Within PBEsol ΔSCF on r²SCAN+rVV10 geometries, a surface Zn atom (bonded to 4 O; 2.5 Å below the adsorbate-free surface's top heavy atom) beside intact adsorbed InCl3 on amorphous InGaZnO4 with 6.9 OH per nm² (coverage 0.86 per nm²) (remark: its lab check passed, but had no case like this; one small patch, and a learned potential made the glass; the surface is metastable, as it has a lower form; partly dissociated, with a bond stretched by over 18%; a bond of the surface opens) is found to have a Zn 2p3/2 chemical shift referenced to the substrate's own Zn 2p3/2 line of 0.17 eV.

Within DD-PBE0 on HSE06 geometries, an interstitial iron atom in α-quartz silica (charge +1, spin 3/2, about C2 symmetry, nucleus: Fe with 4 O at 2.11 Å, part of the defect and with the most spin) (remark: transition-metal guests' couplings missed their lab check; the orbital term is left out, and may be large) is found to have an isotropic ⁵⁷Fe hyperfine coupling constant A_iso of -36.0 MHz and a ⁵⁷Fe dipolar hyperfine parameter A_dip (A∥ = A_iso + 2A_dip) of -1.41 MHz.